Calculated properties

Within PBEsol ΔSCF on r2SCAN+rVV10 geometries, a Si atom (in Cl3Si; bonded to 3 Cl, and to O of the surface) of the adsorbed product of the step O-SiMe3* + SiCl4 → O-SiCl3* + SiMe3Cl (earlier: SiMe3(NMe2) binds at O-H and loses NMe2 as HNMe2) on (101) face of alpha-cristobalite SiO$_{2}$ carrying 4.9 hydroxyls per square nanometre as single silanols (surface coverage 0.61 nm⁻²) (remark: not checked against measurements; the product may have lower forms) is found to have a Si 2p3/2 BE shift from Si with 4 bonded Cl neighbors in SiCl$_{4}$ vapor of -0.66 eV.